Computed values

Compound	Space group	Theory	Formation energy [eV per atom]
Co3TeO8	R-3m	r²SCAN+rVV10	-1.15
LiB6C	Amm2	r²SCAN+rVV10	-0.19